Computed values

RPBE gives CrMoB4 (space group Immm) a net magnetization of 0.26 Bohr magnetons per atom.
PBE predicts that the P(C) defect in Si2CGe (space group No. 31) (25% P doping) has a density of states N(E) averaged over approximately EF ± 0.4 eV of 0.107 states/eV per atom.